FePdSi4 in R-3m / DFT (PBEsol) / electronic density of states near the Fermi level (within about 0.4 eV): 0.404 states/eV per atom